{"formula": "atomic F adsorbed on α-cristobalite SiO2(101) with 2.4 OSiMe3 and 2.4 OH per nm²", "case": "coverage 0.61 per nm²", "xc": "ωB97M-V//r2SCAN+rVV10", "remark": "not checked against measurements; distant slab atoms move, so it may depend on the cell's size; one of several forms of this termination; at best metastable, as a reacted form is lower in r2SCAN+rVV10", "adsorption energy E_ads (negative = exothermic) [eV]": -0.69, "adsorption energy referenced to half a gas-phase F2 molecule [eV]": 0.12}